r²SCAN predicts that NbW₁₅Rh₄₈ (space group No. 42) has a bulk modulus of 310 GPa.